Calculated properties

| Crystal | Space group | Case | Functional | Remark | Result | experimental value |
|---|---|---|---|---|---|---|
| diindium tritelluride | Imm2, #44 | on the r2SCAN+rVV10 structure | HISS | - | calculated band-gap energy 1.2 eV | In2Te3 (high-temperature, sphalerite, F-43m): band gap 1.04 eV (298 K) |
| osmium(VIII) oxide | C2/c, #15 | - | rev-vdW-DF2 | - | heat of formation -1.0 eV per atom | formation enthalpy -93.5 kcal/mol (yellow, 298 K) |
| n = 2 Ruddlesden–Popper Sr3Ti2O7 | - | on the r2SCAN structure | HSE06 with spin-orbit coupling | - | calculated band-gap energy 3.4 eV | band gap 3.2 eV (layered perovskite) |
| D03 triiron silicide | - | - | r2SCAN0 | in the listed cell's axes, as a mean over any domains of the calculated R-3m structure | elastic constant C11 198 GPa; elastic constant C12 112 GPa; elastic constant C13 112 GPa; elastic constant C33 198 GPa; elastic constant C44 137 GPa; elastic constant C66 137 GPa | C11 232 GPa (single crystal, 293 K, ultrasonic), C12 156 GPa (single crystal, 293 K, ultrasonic), C44 135 GPa (single crystal, 293 K, ultrasonic) |